Compound & Space group & System & Theory & Remark & Result \\
\hline
Co2Ni2GeSi3 & Fmm2 & (110) surface, 4.4 Å film & HISS & doubtful & spin polarisation in the vicinity of the Fermi level 11.47 % \\
Ge$_3$Sb$_2$SeTe$_5$ & P1, no. 1 & Bi on the Ge site ($\mathrm{Bi_{Ge}}$) (site 2 of 3), on 1 of 9 sublattice sites & r²SCAN+rVV10 & - & lattice constant a 4.207 angstrom; lattice parameter b 4.206 angstrom; unit cell dimension c 21.11 angstrom; average bond length at the dopant site (3 nearest neighbors) 2.985 angstrom; relative change in mean atomic volume 1.663 % \\
Ir$_2$Ni & I4/mmm, no. 139 & (1 1 0) face, 9.5 Å thick film & vdW-DF-cx & - & calculated band gap 0.0 eV \\
K$_2$Li$_2$ThS$_4$ & C2/m, no. 12 & (0 1 0) face, 6.2 Å thick film & HSE06 hybrid DFT & - & calculated min. direct gap 2.296 eV \\
PdNi$_2$Al$_3$ & P4/mmm, no. 123 & (1 0 1) face, 11.1 Å thick film & MS0 & - & DOS near E$_F$ (about ±0.2 eV) 0.460 states/eV per atom \\
CaAu$_2$GaGe & P4/nmm, no. 129 & - & r²SCAN+SOC & - & DOS near E$_F$ (about ±0.2 eV) 0.380 states/eV per atom \\
In$_5$AlAs$_6$ & P31m, no. 157 & (10-10) face, 12.7 Å thick film & N12-SX & - & E$_{vac}$ − E$_{CBM}$ 3.6 eV \\
Ca$_6$FeN$_5$ & P6$_3$/mcm, no. 193 & neutral Cu at an interstitial site ($\mathrm{Cu_{i}}$), supercell size: 24 atoms & r2SCAN meta-GGA & - & maximum host-atom displacement 0.082 angstrom \\